Q: What does r2SCAN give for NbMnSb (F-43m)?
A: The volume is 18.8 Å^3/atom.

Task: estimate the r²SCAN+U result for NiSc2O4 (R-3m).
Answer: volume 10.6 Å^3/atom

Q: What does r2SCAN give for TiTaCr (Cmmm)?
A: The volume is 16.2 Å^3/atom.

Task: estimate the r2SCAN result for RuCu3Si3 (C2/m).
Answer: volume 12.7 Å^3/atom

Q: What does r2SCAN give for W2FePd (P-1)?
A: The volume is 14.8 Å^3/atom.

Q: What does r2SCAN give for BaZrSe3 (Pnma)?
A: The volume is 28.5 Å^3/atom.

Task: estimate the r2SCAN result for NaLiCuOF2 (P1).
Answer: volume 10.4 Å^3/atom

Q: What does r2SCAN give for Hf2Mo2N (Pmmm)?
A: The volume is 15.4 Å^3/atom.

Task: estimate the r2SCAN result for ordered Sn0.7Ge0.3 (P1).
Answer: volume 31.3 Å^3/atom

Task: estimate the r2SCAN result for YV6W (P4/nmm).
Answer: volume 16.3 Å^3/atom

Q: What does r2SCAN give for Mg3Ru2In5 (Cmme)?
A: The volume is 23.6 Å^3/atom.

Task: estimate the rev-vdW-DF2 result for Sn2Se2S (R-3m).
Answer: volume 25.1 Å^3/atom